amorphous indium zinc oxide with an atomic In:Zn ratio of 2:1, H atom (of a hydroxyl; nearest O at 0.991 and 1.77 Å; its O has In at 2.17 Å (which has 5 O), In at 2.19 Å (6 O)) at interstitial H (charge +1; as a hydroxyl; nearest metals In at 2.4 Å, In at 2.7 Å, In at 2.8 Å, In at 2.9 Å and In at 3.3 Å) by r2SCAN (remark: such values missed their lab check, which had only other elements; a learned potential made the glass) => ²H NMR quadrupolar coupling parameter C_Q 0.220 MHz, EFG asymmetry parameter η 0.10
bare amorphous Al2O3, tetrakis(ethylmethylamido)hafnium adsorbed, 1.11 nm² cell by r2SCAN+rVV10 (remark: crowded by its periodic images; includes a rearrangement of the surface; one patch of a glass that a learned potential made) => change in the cell's dipole moment on adsorption (positive if its positive end points outward) 1.07 e Å, ΔZPE for adsorption 0.20 eV, harmonic ΔS of adsorption at 250 °C and 1 bar -316 J/(mol K)
isolated neutral Ca–Ir diatomic system, for the lowest state found, signed by the polarity of the iridium end by scalar-relativistic r2SCAN => dipole moment at R = 1.3 Å -3.94 D, dipole moment at R = 1.4 Å -4.57 D, dipole moment at R = 1.5 Å -5.05 D, dipole moment at R = 1.6 Å -5.42 D, dipole moment at R = 1.8 Å -6.02 D, dipole moment at R = 2 Å -6.13 D
gaseous Si(NH2)2(NMe2)2 by PBE0-D3(BJ) => electric dipole moment 0.09 D, orbital energy of the HOMO -6.00 eV, calculated ε_LUMO − ε_HOMO 5.70 eV, zero-point vibrational energy 576.5 kJ mol⁻¹, S°(298 K) 463 J/(mol K), harmonic wavenumber of the strongest infrared band 2975 cm^-1
wurtzite AlN, Li incorporated on the Al sublattice, charge -2, atom: Al with 4 N at 1.81 to 1.91 Å, 3.1 Å from the defect by HSE06 ΔSCF on r2SCAN geometries (remark: such values missed their lab check, which had only other elements) => change in aluminum 2p binding energy from its perfect-crystal value -1.22 eV
polar orthorhombic Hf₀.₅Zr₀.₅O₂ (space group 29) with cation-site La at 6.25% and compensating O vacancies on 1.56% of the O sublattice, biaxially strained (+2%) (111) film, single Hf₁₅Zr₁₅La₂O₆₃ SQS, coherent polarization reversal by exchange of the polar and nonpolar spacer layers by r2SCAN (remark: not checked against measurements) => ΔE_sw (switching barrier) 24.2 meV per formula unit, E_reversed − E_initial (dopants fixed in place) 12.1 meV per formula unit, P_s along c (ΔP/2) 36.9 μC/cm2
IrH(CO)₃* + H* -> Ir(CO)₃* + H₂* on Ir (111) by harmonic transition-state theory on rev-vdW-DF2 (remark: this method missed its lab check on barriers; a lower path, on which other bonds change too, may exist) => log₁₀(k_1/s⁻¹), forward step, per site with θ = 1 for each adsorbed reactant, T = 200 °C 3.9, log₁₀(k_1/s⁻¹), forward step, per site with θ = 1 for each adsorbed reactant, T = 300 °C 5.8, log₁₀(k_1/s⁻¹), forward step, per site with θ = 1 for each adsorbed reactant, T = 400 °C 7.1, log10 of the site-normalized backward rate constant in s⁻¹ at unit coverages, 300 °C 8.9
Ta₂PdSe₆ (C2/m), r2SCAN-relaxed structure, b < c < a by LAK + Boltzmann transport with a constant relaxation time (remark: the same calculation in r2SCAN missed its lab check on Hall coefficients for a constant mean free path; without dispersion, so weakly bound layers or chains may lie too far apart; the mean Hall coefficient's sign depends on the scattering that is assumed; so anisotropic that a polycrystal's value can lie far from the mean; numerically unsure, as it hardly conducts in one direction) => orientationally averaged weak-field ordinary Hall coefficient at 295 K 0.733 ×10⁻¹⁰ m³/C
HF(ads) on Rh(111) by detailed balance with unit sticking on rev-vdW-DF2 (remark: this method missed its lab check on binding energies) => log10(k_d/s⁻¹) for desorption at 200 °C 11.6, log10(k_d/s⁻¹) for desorption at 300 °C 11.9, log10(k_d/s⁻¹) for desorption at 400 °C 12.0
amorphous SiO2 with 4.1 OH per nm², O atom (in C3H9HfNO; bonded to H and Hf) of the adsorbed product of the step (O)2Hf(NEtMe)2* + H2O → (O)2Hf(NEtMe)(OH)* + HNEtMe (earlier: Hf(NEtMe)4 binds at O-H and loses NEtMe as HNEtMe, then the grafted group loses NEtMe as HNEtMe to another O-H), coverage 0.69 per nm² by r2SCAN ΔSCF on r2SCAN+rVV10 geometries (remark: not checked against measurements; one small patch, and a learned potential made the glass; the surface is metastable, as it has a lower form; the product may have lower forms) => shift in O 1s core ionisation energy relative to oxygen attached to 2 H in H₂O gas -2.53 eV, O 1s binding-energy shift excluding final-state relaxation, relative to O coordinated to 2 H in gaseous H₂O 0.00 eV, final-state contribution to the O 1s core-level shift relative to O bonded to 2 H in gas-phase H₂O -2.53 eV
surface reaction SiCl₃I* → SiCl₃* + I* on the Si-terminated IrSi(011) surface (axes b < a < c) by r2SCAN+rVV10//rev-vdW-DF2 (remark: not checked against measurements) => energy change of the surface reaction, each species adsorbed on its own -1.97 eV
interstitial H at the coincidence interface of C54 TiSi2(001) with two sheets of graphene, one solute atom per 0.59 nm², matched at 1:4 surface cells, rotated by 0.1°, graphene strained by -2.8% and -3.4%, with a the shortest axis and c the longest by r2SCAN+rVV10 (remark: the same calculation in r2SCAN missed its lab check; an idealized interface, with no sites tried inside the graphene) => Rice-Wang change in work of separation per solute atom, solute on the TiSi₂ fracture surface (negative if embrittling) -0.15 eV, solute effect on work of separation, ΔW_sep per unit area, solute on the TiSi₂ cleavage surface -0.04 J m⁻²
Gd/F co-substituted tetragonal HfO₂ of space group P42/nmc, with Gd on 6.25% of cation sites and F on 3.12% of anion sites, no applied stress, one SQS realization with cell contents Hf₃₀Gd₂O₆₂F₂ by r2SCAN+rVV10 (remark: not checked against measurements; the tetragonal cell is distorted, and is tetragonal only on average) => tr(ε_∞)/3 4.65
SiH3(NiPr2) adsorbed on bare monoclinic ZrO2(-111), coverage 0.75 per nm², intact by RPBE-D3//r2SCAN+rVV10 (remark: not checked against measurements) => adsorption energy E_ads (negative = exothermic) -0.86 eV
polar orthorhombic (Pca21) HfO₂ with Al on 3.12% of the cation sites and Ta on 3.12% of the cation sites, no applied stress, one SQS realization with cell contents Hf₃₀AlTaO₆₄ by r2SCAN+rVV10 => mean atomic charge of Al from Bader analysis 2.60 e, mean atomic charge of Hf from Bader analysis 2.73 e, mean atomic charge of Ta from Bader analysis 3.04 e, mean atomic charge of O from Bader analysis -1.37 e
β-Si₃N₄ (P6₃/m), Ge incorporated on the N sublattice, 3-coordinate N site, mean N–Si bond length 1.73 Å, spin-only moments 0 μB (charge +1) and 1 μB (charge 0) by HISS (remark: one charge is never the lowest (negative U); such barriers missed their lab check, and real ones can be far lower) => height of the crossing point above the initial-state minimum in the configuration coordinate diagram, electron capture at q = +1 0.36 eV, activation barrier for capture of an electron at charge +1, Marcus model 0.35 eV
N atom transfer from adsorbed CH₃C(CH₂)N to the Al-terminated θ-CuAl₂(001) surface, leaving CH₃CCH₂* by rev-vdW-DF2 (remark: this method missed its lab check) => forward activation barrier from the adsorbed reactant 1.12 eV
N on O's site in amorphous In-Ga-Zn oxide (In:Ga:Zn = 3:1:2), at an O site originally bonded to Ga at 1.85 Å, Zn at 2.02 Å, Zn at 2.05 Å, In at 2.11 Å by DD-PBE0 (remark: a learned potential made the glass; not checked against measurements, and a related check on crystals missed; a single hole may be bound too weakly; one site in one model; includes a lasting rearrangement of the glass) => effective U of the defect -0.60 eV
interstitial H solute at the symmetric tilt grain boundary of C11b WSi₂ with boundary plane (112) and tilt axis [1-10], 1 solute atom per 0.82 nm² by r2SCAN (remark: not checked against measurements) => ΔW_sep per solute atom (Rice-Wang), solute at the most stable site of either fracture surface, negative for embrittlement -0.83 eV, change in ideal work of separation per area, solute in its most stable free-surface site on either side -0.16 J m⁻², E_seg^FS (interstitial in bulk WSi₂ → lowest-energy site on either fracture surface, negative = bound) -1.92 eV
the aqueous cleavage of the Ge-Ge bond of GeH2F-GeH3 (a cluster model of germanium) by HF2⁻, 3 further explicit waters, etchant at 1 mol/L, an alternative to the lowest path found, direct path with no adduct by ωB97M-V/C-PCM//B3LYP-D4 (remark: this method missed its lab check; ωB97M-V's barriers for Ge and SiGe are far above those from measured etch rates) => ΔG‡(25 °C, largest rise from reactants or any earlier minimum) 128.8 kJ mol⁻¹
silicon dangling bond (three carbon neighbors) with added hydrogen near the interface between SiO₂ and the polar faces of 4H-SiC (model 3), 0.7 Å from the SiO₂/4H-SiC(0001) Si-face interface (interface 1), on the 4H-SiC side by HSE06 (remark: one site in one model; a lower structure may be missing; this method missed its lab check) => binding energy (positive if bound) relative to interstitial H 5.0 Å into the 4H-SiC (Fermi level at the VBM of 4H-SiC) 0.51 eV, binding energy (positive if bound) relative to interstitial H 5.0 Å into the 4H-SiC (Fermi level at mid-gap of 4H-SiC) 3.62 eV, binding energy (positive if bound) relative to interstitial H 5.0 Å into the 4H-SiC (Fermi level at the CBM of 4H-SiC) 2.35 eV
Cu3Au-type PtCu₃, r2SCAN lattice parameters and atomic positions by PBEsol => ballistic conductance per unit area across the (001) plane 0.809 ×10¹⁵ S/m², ballistic conductance per unit area across the (110) plane 0.878 ×10¹⁵ S/m², ballistic conductance per unit area across the (111) plane 0.883 ×10¹⁵ S/m²
CuCl2(001), ligand transfer Cl* + HCOOH → HCOO* + HCl, which hands HCOO to a top Cu atom (originally bonded to 4 Cl), 1.67 nm² cell by RPBE//r2SCAN+rVV10 (remark: not checked against measurements; a lower magnetic state may exist; its electronic state is in doubt) => ΔE_ads before reaction (negative if bound) 0.09 eV, ΔE_rxn (separated reactants → separated products) 1.06 eV, E(adsorbed products) − E(separated reactants) 1.10 eV, E_des(product) -0.04 eV
adsorbed SiH₄ on tetragonal MoSi₂(112) (Si termination, 12.1 O/nm² preadsorbed), cell cross-section 1.24 nm^2 by RPBE//rev-vdW-DF2 (remark: the same calculation in rev-vdW-DF2 missed its lab check on clean surfaces; the surface itself rearranges; the layer has a lower arrangement that the search missed; may include a further rebuilding of the surface) => E_ads (negative if bound) 0.02 eV